Calculated properties

At the PBEsol level, Sr2Nb5O9 [P4/mmm, tetragonal] shows an enthalpy of formation of -2.64 eV per atom.

According to r²SCAN, Y4Cu2Cd3 [P2/m, monoclinic] has an enthalpy of formation of -0.32 eV per atom.

At the r²SCAN level, Gd2Si2O7 [P2_1/c, monoclinic] shows an enthalpy of formation of -3.43 eV per atom.

According to r2SCAN+rVV10, InAsSe [C2/m] has an enthalpy of formation of -0.35 eV per atom.

According to r2SCAN+rVV10, RbMo3S3 [P6_3/m, hexagonal] has an enthalpy of formation of -0.95 eV per atom.

According to r²SCAN, orthorhombic LaInO3 has an enthalpy of formation of -2.81 eV per atom.

At the r²SCAN level, Y2CS [P6_3/mmc, hexagonal] shows an enthalpy of formation of -1.51 eV per atom.

According to r²SCAN, Cd3SiO5 [P4/nmm, tetragonal] has an enthalpy of formation of -1.89 eV per atom.

At the r2SCAN+U level, Mg3V2O8 [Cmce, orthorhombic] shows an enthalpy of formation of -2.77 eV per atom.

At the HSE06 level, Y2CTe [P6_3/mmc, hexagonal] shows an enthalpy of formation of -1.05 eV per atom.

At the r²SCAN level, Er4GaS2 [Cmcm, orthorhombic] shows an enthalpy of formation of -1.53 eV per atom.

At the HSE06 level, orthorhombic Zr3N4 shows an enthalpy of formation of -1.69 eV per atom.

According to r2SCAN+rVV10, Ca3CdO4 [Pmmn, orthorhombic] has an enthalpy of formation of -2.69 eV per atom.

At the r²SCAN level, Dy2Fe5B4 [Fmmm, orthorhombic] shows an enthalpy of formation of -0.32 eV per atom.

According to rev-vdW-DF2, Al2TeSe2 [Cc] has an enthalpy of formation of -0.69 eV per atom.

At the r2SCANh level, BaSmCuS3 [Cmcm, orthorhombic] shows an enthalpy of formation of -2.03 eV per atom.

At the r²SCAN level, PbZrO4 [Pnc2] shows an enthalpy of formation of -2.31 eV per atom.

According to r²SCAN, K2MnCr2Se6 [C2/m, monoclinic] has an enthalpy of formation of -1.03 eV per atom.

At the r2SCAN+rVV10 level, Y3Bi2Te [P-3m1, trigonal] shows an enthalpy of formation of -1.30 eV per atom.

According to r²SCAN, CaNi4Sb2 [I4/mcm] has an enthalpy of formation of -0.38 eV per atom.

According to r²SCAN, calcite LuBO3 [R-3c] has an enthalpy of formation of -3.31 eV per atom.

At the r2SCAN+rVV10 level, Sr4LaTe5 [I4/mmm] shows an enthalpy of formation of -1.98 eV per atom.

At the r²SCAN level, Hf2CS MAX phase [P6_3/mmc, hexagonal] shows an enthalpy of formation of -1.50 eV per atom.

According to r²SCAN, LiPd2PtB [P-62m, hexagonal] has an enthalpy of formation of -0.45 eV per atom.

According to r²SCAN, Y3Al [P6_3/mmc, hexagonal] has an enthalpy of formation of -0.21 eV per atom.

At the r2SCANh level, SrBe3O4 [P-62c] shows an enthalpy of formation of -3.00 eV per atom.

According to r2SCAN+rVV10, Sr3ZnGa [Cmcm, orthorhombic] has an enthalpy of formation of -0.26 eV per atom.

According to r²SCAN, YCuSn2 [Cmcm, orthorhombic] has an enthalpy of formation of -0.40 eV per atom.

At the r²SCAN level, Sr2PtGa [R3m, rhombohedral] shows an enthalpy of formation of -0.74 eV per atom.

At the HSE06 level, Rb2Hg(TeO3)2 [R-3m, rhombohedral] shows an enthalpy of formation of -1.10 eV per atom.

At the r²SCAN level, PbSnSe2 [R-3m, rhombohedral] shows an enthalpy of formation of -0.54 eV per atom.

According to r2SCAN+rVV10, antifluorite Li2S [Fm-3m] has an enthalpy of formation of -1.51 eV per atom. Experimentally, it has a formation enthalpy of -445.6 kJ/mol.